DFT results

Calculations on Sn2S3Se [P3m1] (+3% biaxial strain parallel to (0001), zero out-of-plane strain) with rev-vdW-DF2 yield a directional harmonic mean hole mass ⟨1/m_h*⟩⁻¹ of 0.669 m0, an energy difference ΔE with respect to the unstrained lattice of 18.04 meV per atom and an avg. in-plane stress (+ = tension) of 3.807 GPa.
Calculations on L12 Co3Pt (-1.6% (110) biaxial strain) with DFT-PBEsol yield a calculated density of 13.46 g/cm^3, an avg. NN distance r_NN of 2.508 Å, a shortest Pt–neighbor distance in the first coordination shell of 2.508 Å, a maximum first-shell Pt–neighbour separation r_max of 2.578 Å and a perpendicular strain ε_⊥ along the (110) normal of 1.158 %.
Calculations on CuBa2O3 [Immm] (+2.4% (001) biaxial strain) with DFT (r2SCAN) yield a unit-cell parameter a of 3.889 Å, a unit-cell parameter b of 4.215 Å, a c lattice constant of 12.84 Å, a calculated density of 6.093 g/cm^3, an avg. NN distance r_NN of 2.187 Å and a shortest O–neighbor distance in the first coordination shell of 1.904 Å.
With hybrid DFT (HSE06), we obtain for CuPt12Ti3 [P4/mmm] (constrained to the Mn3Pt12Cu lattice) a density of states N(E) averaged over approximately E_F ± 0.4 eV of 0.457 states/eV per atom.
Calculations on Cr3Ta4C7 [R3] (collinear up-up-down state) with AM05 yield a net magnetization of 0.09 μB/atom.
With DFT-PBEsol, we obtain for MgZn3Se4 [P3m1] an average electron effective mass of 0.11 m0.
With mBEEF, we obtain for GaIn5Co8Ru2 [I4/mmm] a density of states N(E) averaged over approximately E_F ± 0.4 eV of 0.594 states/eV per atom, a spin polarisation in the vicinity of the Fermi level of -26.29 % and a largest local spin magnetic moment μ_spin of 1.841 μB.
With BEEF-vdW, we obtain for RhCo2 [Fd-3m] a bulk elastic modulus of 201 GPa.
With vdW-DF2, we obtain for SnPdCuAg [Pmmm] a density of states N(E) averaged over approximately E_F ± 0.2 eV of 0.364 states/eV per atom and a Fermi velocity averaged over the Fermi surface of 8.969 10⁵ m/s.
With vdW-DF2, we obtain for TaNbAs2 [Imm2] (+1.2% biaxial strain in the (001) plane) a volume of 19.4 Å3/atom.
With hybrid DFT (HSE06), we obtain for Hf2Cu4Te5S [Cm] a calculated energy gap of 0.83 eV.
Calculations on TiSnSe4 [P-42c] (P = 1.5 GPa) with DFT-PBEsol yield a density of states N(E) averaged over approximately E_F ± 0.4 eV of 0.256 states/eV per atom.